PBE0-D3(BJ)//ωB97X-D3(BJ) gives the gas-phase formation of Nb(CH3)F4 and Al(CH3)2F from NbF5 and Al(CH3)3 via ligand exchange (remark: not checked against measurements) a Δ_rH(298 K) of -40.7 kJ mol⁻¹.
ωB97M-V//PBE0-D3(BJ) gives the gas-phase reaction BMe2(O2CH) → BHMe2 + CO2 (remark: not checked against measurements) a ΔH_rxn at 298 K of 80.5 kJ mol⁻¹, a reaction Gibbs free energy at 298 K and 1 bar of 29 kJ mol⁻¹, a reaction Gibbs free energy at 500 K and 1 bar of -5 kJ mol⁻¹ and a reaction Gibbs free energy at 700 K and 1 bar of -38 kJ mol⁻¹.
PW6B95-D3(BJ)//ωB97X-D3(BJ) predicts that the gas-phase reaction Si(OCH3)3(CH2CH2CH3) + Si(O)(OSiH3)3 → Si(OCH3)3(CHCH2CH3) + Si(OH)(OSiH3)3 (second reactant: a molecular model of a non-bridging oxygen, which is an Si-O radical; surface modeled: silica) (remark: not checked against measurements) has a Δ_rH(298 K) of -98.0 kJ mol⁻¹.
ωB97M-V//PBE0-D3(BJ) predicts that the gas-phase reaction Ga(iPr)3 + H2O → Ga(iPr)2(OH) + C3H8 (remark: not checked against measurements) has a ΔH_rxn at 298 K of -94.6 kJ mol⁻¹, a reaction Gibbs free energy at 298 K and 1 bar of -102 kJ mol⁻¹, a reaction Gibbs free energy at 500 K and 1 bar of -109 kJ mol⁻¹ and a reaction Gibbs free energy at 700 K and 1 bar of -115 kJ mol⁻¹.
CCSD(T)//PBE0-D3(BJ) predicts that the gas-phase reaction Si3H8 + HF → SiH2(SiH3)F + SiH4 (remark: not checked against measurements) has a ΔH_rxn at 298 K of -112.5 kJ mol⁻¹.
CCSD(T)//ωB97X-D3(BJ) gives the abstraction reaction WO2Cl2 + H → WO2Cl + HCl in the gas phase (remark: the same calculation in ωB97M-V missed its lab check on transition metals' reaction enthalpies; strong spin-orbit coupling is left out) a Δ_rH(298 K) of 12.3 kJ mol⁻¹.
ωB97M-V//PBE0-D3(BJ) gives the gas-phase reaction RhCl3 + NH3 → RhCl2(NH2) + HCl (remark: not checked against measurements; a ground state's spin is unsure) a ΔH_rxn at 298 K of 8.9 kJ mol⁻¹, a reaction Gibbs free energy at 298 K and 1 bar of 11 kJ mol⁻¹, a reaction Gibbs free energy at 500 K and 1 bar of 11 kJ mol⁻¹ and a reaction Gibbs free energy at 700 K and 1 bar of 11 kJ mol⁻¹.
PW6B95-D3(BJ)//ωB97X-D3(BJ) gives the gas-phase oxidative addition Rh(C2H4)(acac) + SiH2Cl2 → Rh(SiH2Cl)(C2H4)(acac)Cl (acac: acetylacetonate) (remark: the same calculation in ωB97M-V missed its lab check on transition metals' reaction enthalpies; the bond is only partly broken in the product) a Δ_rH(298 K) of -122.6 kJ mol⁻¹.